Calculated properties

r²SCAN+rVV10 predicts that Ti₂HgN₂Cl₄ (space group P2₁/c) has a shear modulus G of 16 GPa and a Young's modulus (Y) of 41.4 GPa.

PBE gives TaB (space group I41/amd) a shear modulus G of 201 GPa and a Young's modulus (Y) of 489 GPa.